Computed values

Formula  Case  Functional  Remark  Result
Ge(100)-2×1 surface saturated with H–Ge–Ge–OH dimers, all oriented the same way within a row  Zn atom (in C2H5Zn; bonded to C, and to 2 O of the surface) of reacted ZnEt2 (split into C2H6OZn (with OH from the slab, on O) and C2H5 (on Ge)), coverage 0.78 × 10¹⁴ cm⁻²  HSE06 ΔSCF on r2SCAN+rVV10 geometries  its lab check passed, but had no case like this; its calibration, in a metal, may not carry over; other products may be lower  Zn 2p3/2 BE (vs. E_vac of the adsorbate-free surface, one-point calibration to experiment) 1026.52 eV
ZnO(0001) (wurtzite, hydroxylated, 5.6 bridging OH/nm²)  surface Zn atom (bonded to 4 O; 1.3 Å below the adsorbate-free surface's top heavy atom; one of 2 alike) beside intact adsorbed Cl2, coverage 0.92 × 10¹⁴ cm⁻²  r2SCAN ΔSCF on r2SCAN+rVV10 geometries  its lab check passed, but had no case like this; the slab has an unscreened polarization field; partly dissociated, with a bond stretched by over 18%; the slab's own field lowers the top's lines by roughly 0.2 eV against the substrate's; its calibration, in a metal, may not carry over; at best metastable, as a reacted form is lower; a bond of the surface opens  Zn 2p3/2 BE (vs. E_vac of the adsorbate-free surface, one-point calibration to experiment) 1024.70 eV
bare Cu(100)  Zn atom (in C2H5Zn; bonded to C, and to 4 Cu of the surface) of the adsorbed product of the step ZnEt2 → ZnEt* + Et*, coverage 0.99 per nm²  PBEsol ΔSCF on r2SCAN+rVV10 geometries  its lab check passed, but had no case like this; its calibration, in a metal, may not carry over; the product may have lower forms  Zn 2p3/2 binding energy (referenced to the Fermi level, calibrated to one measured line) 1021.15 eV